DFT results

With r2SCAN+U, we obtain for BaAg2NiF6 (P21/c) an incompressibility of 66 GPa.

With DFT (r2SCAN), we obtain for Pt12Si5 (P4/n) an incompressibility of 219 GPa.

With r2SCAN+rVV10, we obtain for Ruddlesden–Popper Cs2SnI2Cl2 (I4/mmm) an incompressibility of 18 GPa.

With DFT (r2SCAN), we obtain for Ru2Rh2Pt (P-3m1) an incompressibility of 296 GPa.